DFT results

formula & space group & case & theory & remark & defect formation energy [eV] \\
\hline
tetragonal Y4Au3Zn & P4/mmm & neutral Au_Zn defect, 32-atom cell, from the pure elements & HSE & doubtful: it includes the strain energy of another functional's geometry & -0.87 \\
Fe6ZnInN2 & Fm-3m & neutral In vacancy, 40-atom cell, from the pure elements & MACE-MPA-0 (machine-learned potential) & - & 0.91 \\
hexagonal Y4SnC2Bi & P-6m2 & neutral V_C defect, 32-atom cell, from the pure elements & GGA-PBEsol & - & 1.23 \\
tetragonal RbCl2F & P4/mmm & neutral V_F defect, 32-atom cell, from the pure elements & r²SCAN & - & 2.44 \\
triclinic SrYO & P-1 & neutral V_Sr defect (12-fold site), 36-atom cell, from the pure elements & MS1 & doubtful: it includes the strain energy of another functional's geometry & 0.99 \\
LaIrAl & Pnma & neutral Al-on-La antisite, 24-atom cell, from the pure elements & GGA-PBEsol & - & 1.09 \\
trigonal In6N5As & P31m & neutral As_In defect (site 1 of 3), 36-atom cell, from the pure elements & MS-B86bl & doubtful: it includes the strain energy of another functional's geometry & 1.96 \\
trigonal Hf3VC2As2 & P3m1 & neutral v_Hf defect (site 3 of 3), 32-atom cell, from the pure elements & GGA-PBEsol & - & 5.32 \\